DFT results

* trigonal Ge₃Te₂Se (P3m1): HSE06 calculated electronic band gap 0.74 eV
* film of AgInSe₂(101) on Si(110): r2SCAN+rVV10 work of separation 1.69 J/m², minimum interfacial distance 2.29 angstrom, interfacial dipole 0.150 eV